Within r2SCAN+U+rVV10, the MnCdGeO4(210) surface [Pnma] is found to have a surface energy per unit area of 1.2 J/m^2.
Within r2SCAN+rVV10, LaCu3O5C [P-1] is found to have a crystallographic density D_x of 5.49 g/cm3, a decomposition energy ΔE_d (compound minus competing phases) of 47 meV/atom and a cohesive energy of the solid of 5.54 eV/atom.